A Ga-on-Zn substitution in ordered Mg0.5Zn0.5Se in P-4m2 (alloy with ordered site occupancies) was studied in DD-RSH-CAM, where its r_min(Ga–Se), charge state q = +1 equals 2.42 angstrom, its displacement of Ga from the lattice site in charge state +1 equals 0.00 angstrom, its r_min(Ga–Se), charge state q = -1 equals 2.57 angstrom and its displacement of Ga from the lattice site in charge state -1 equals 1.58 angstrom.